Simulation summary

## orthorhombic NbCs5S4F2 (Amm2)
r2SCAN+rVV10 results
E(VB) − E(VB−1): 0.00 eV

## V5O12 (C2)
HSE06 results
computed direct gap E_g^dir: 2.76 eV

## orthorhombic Rh6NbMg5 (Cmmm)
r2SCAN results
C44: 80.7 GPa
C55: 78.6 GPa
C66: 61.9 GPa

## orthorhombic AuAg2La3 (Cmmm)
r2SCAN results
reflectance trough wavelength: 610 nm
R_min at the reflectivity dip: 53 %

## tetragonal MnZn2PN4 (I-42m)
r2SCAN results
incompressibility: 188 GPa

## tetragonal Pt3RhSr2As4 (P-4m2)
r2SCAN results
density: 9.78 g cm⁻³

## tetragonal Hf4CO (I4_1md)
r2SCAN results
V/N: 15.8 Å³ per atom

## monoclinic PtNiCa2O6 (P2_1/c)
r2SCAN+U results
Ni 3d electron count per atom (filled states): 8.1
DOS-weighted average of E − E_F over occupied Ni 3d states: -3.15 eV
Pt 5d electron count per atom (filled states): 7.2
DOS-weighted average of E − E_F over occupied Pt 5d states: -5.07 eV
O 2p electron count per atom (filled states): 5.1
DOS-weighted average of E − E_F over occupied O 2p states: -2.76 eV

## monoclinic IrPdTe4 (P2/m)
r2SCAN+rVV10 results
formation energy from the elements: -0.35 eV per atom

## monoclinic ZnAuSr2 (P2_1/m)
r2SCAN results
unscreened Drude plasma frequency ħω_p: 3.79 eV
unscreened plasma energy (minimum over polarisation directions): 2.80 eV
lowest plasmon frequency: 4.23 eV
transparency window width above the plasmon energy: 0.00 eV
−ε′/ε″ (633 nm): 1.3
solar energy absorption of an opaque layer: 33 %

## cubic AgCs2AsI6 (Fm-3m)
r2SCAN+rVV10 results
m_e*: 0.19 m0

## tetragonal Sn3Ir4La2Ge (P-4m2)
r2SCAN results
real part ε_1 of the complex permittivity for 633 nm light: -1.2
imaginary permittivity ε″ at 633 nm: 17

## MnSb2O4 (P42/mbc)
r2SCAN+U results
zz component of the Mn electric-field-gradient tensor in its principal axis system: 3.47 ×10²¹ V/m²
EFG asymmetry parameter η at the Mn site: 0.50
modulus of the manganese nuclear quadrupole coupling e²Qq/h: 27.7 MHz
frequency of the uppermost Mn NQR line: 7.96 MHz
zz component of the Sb electric-field-gradient tensor in its principal axis system: -38.1 ×10²¹ V/m²
EFG asymmetry parameter η at the Sb site: 0.09

## monoclinic AlYTe2 (Pm)
r2SCAN+rVV10 results
zz component of the Y electric-field-gradient tensor in its principal axis system: 2.44 ×10²¹ V/m²
EFG asymmetry parameter η at the Y site: 0.84
zz component of the Al electric-field-gradient tensor in its principal axis system: -3.16 ×10²¹ V/m²
EFG asymmetry parameter η at the Al site: 0.40
modulus of the aluminum nuclear quadrupole coupling e²Qq/h: 11.2 MHz
frequency of the uppermost Al NQR line: 3.26 MHz

## tetragonal In12ScLa3 (P4/mmm)
r2SCAN results
zz component of the Sc electric-field-gradient tensor in its principal axis system: -1.43 ×10²¹ V/m²
EFG asymmetry parameter η at the Sc site: 0.00
modulus of the scandium nuclear quadrupole coupling e²Qq/h: 7.60 MHz
frequency of the uppermost Sc NQR line: 1.63 MHz

## tetragonal Au4Nb5Si4 (I4/m)
r2SCAN results
average interband ε₂ between 800 and 2500 nm: 37

## hexagonal PuHSe (P-6m2)
r2SCAN results
Pu spin moment magnitude (with SOC): 4.10 μB
net spin moment μ_S from a spin-orbit calculation: 4.83 μB per formula unit

## trigonal Nb6ZnTe8 (P-3)
r2SCAN results
V/N: 24.5 Å³ per atom

## Mg2HfTi (R3m)
r2SCAN results
Fermi-level density of states g(E_F) in the presence of SOC: 0.50 per eV per atom
cohesive energy with SOC: 3.45 eV per atom

## hexagonal GaZn6Ag6 (P6/mmm)
r2SCAN results
Ga 4p electron count per atom (filled states): 2.6
DOS-weighted average of E − E_F over occupied Ga 4p states: -3.09 eV

## triclinic IrMn2S6 (P-1)
r2SCAN+rVV10 results
average Mn Bader charge: 1.32 e
average Ir Bader charge: 0.65 e
average S Bader charge: -0.55 e

## monoclinic Pt2Pd3Fe2 (C2/m)
r2SCAN results
G: 68.9 GPa
tensile modulus: 185 GPa
transverse contraction ratio: 0.34
density: 13.4 g cm⁻³
bulk modulus: 196 GPa
Ranganathan–Ostoja-Starzewski anisotropy index: 1.0

## LaZnF5 (C2/c)
HSE06 results
computed E_g: 7.56 eV

## triclinic RuCu2NaCl8 (P-1)
r2SCAN+U+rVV10 results
average volume of sodium atoms by Bader partitioning: 9.4 Å3
average volume of copper atoms by Bader partitioning: 13.4 Å3
average volume of ruthenium atoms by Bader partitioning: 12.5 Å3
average volume of chlorine atoms by Bader partitioning: 27.1 Å3